DFT results

Q: What does DFT-HSE06 give for Al₅GaN₅P [P3m1] (+3% biaxial strain in the (0001) plane, other dimensions held)?
A: The calculated band gap is 0.00 eV.